Calculated properties

compound, system, theory, remark, ionization potential [eV]
SSeSn, "two-dimensional structure, lattice parameters set to TiSSe values", DFT (r2SCAN), doubtful, 4.9